We ran rev-vdW-DF2 on CH2 on (CH3)3CN-precovered Mo(110) (2.9 (CH3)3CN/nm²) (slab cell with a surface area of 1.75 nm²) (remark: this method missed its lab check on clean surfaces) and found that its formation energy relative to CH4(g) and H2(g) is 0.37 eV.
We ran RPBE//rev-vdW-DF2 on the reaction HCl* → Cl* + H* on Ru/Si-terminated CsCl-type RuSi(110) precovered with 6.2 P per nm² (slab cell with a surface area of 0.97 nm²) (remark: the surface itself rearranges) and found that its reverse barrier height, Eb,rev, from products at infinite separation on the surface is 0.70 eV.